Computed values

At the r2SCAN+rVV10 level, the reaction Ga-O + NH3 → Ga-NH2 + H-O of one molecule with one Ga-O bond in amorphous phase of InGaZnO4 (initial state, molecule next to a typical 1.84 Å bond, attacked Ga [4 O], leaving O [2 Ga, 1 Zn, 111° and 113° to the bond]) (remark: a learned potential made the glass; other bonds change too) shows a Bader effective charge of the Ga being attacked of 1.88 e, a Bader charge q(O) of the leaving atom of -1.28 e, an AIM charge on the nitrogen atom from the reactant molecule of -1.38 e and a Bader effective charge of the H atom that undergoes transfer of 0.52 e.
At the r2SCAN+rVV10 level, the reaction Ga-O + HF → Ga-F + H-O of one molecule with one Ga-O bond in amorphous phase of Ga2O3 (state: pre-reaction complex, site: one bond selected for low TS energy, length: 1.79 Å, attacked Ga neighbours: 4 O, leaving O neighbours: 2 Ga, bond angle at leaving O: 103°) (remark: a learned potential made the glass) shows a Bader effective charge of the Ga being attacked of 1.92 e, a Bader charge q(O) of the leaving atom of -1.25 e, an AIM charge on the fluorine atom from the reactant molecule of -0.80 e and a Bader effective charge of the H atom that undergoes transfer of 0.71 e.